Calculated properties

FeAl (Pm-3m) was studied in MACE-MPA-0 (machine-learned potential), where its bulk modulus B0 equals 140 GPa. As measured, it has a bulk modulus of 152 GPa (B2).

Within DFT-PBEsol, beta-mercury sulfide (F-43m, No. 216) (on the lattice of CdS) is found to have a bulk modulus B0 of 69 GPa. Experiment gives unstrained HgS (cinnabar, P3121) a bulk modulus of 19.4 GPa (diamond-anvil powder XRD).

Within PBE+D3(BJ), trigonal AlInNSb (P3m1, No. 156) is found to have a bulk modulus B0 of 69 GPa.

Within DFT-PBEsol, Li2TaNbO6 (Pmm2) is found to have a bulk modulus B0 of 142 GPa.